DFT results

[LDA] Ba2CaSn3O9 (P4/mmm) (remark: doubtful: the gap is so narrow that the bands may be inverted): hole effective mass (harmonic mean over directions) = 1.199 m_0